Computed values

[PBEsol ΔSCF on r²SCAN+rVV10 geometries] bare a-InGaZnO₄, Ga atom (in C4H10Ga; bonded to 2 C, and to 2 O of the surface) of reacted GaEt3 (split into C4H10Ga (on O) and C2H5 (on Ga)), at a coverage of 0.86/nm² (remark: its lab check passed, but had no case like this; one small patch, and a learned potential made the glass; other products may be lower): Ga 2p3/2 chemical shift referenced to the substrate's own Ga 2p3/2 line = -0.72 eV